MgMnSe₂ (space group P4/nmm), 2 + 2 superlattice
functional: MVS
remark: not the ground state
total magnetic moment per atom: 1.25 μB/atom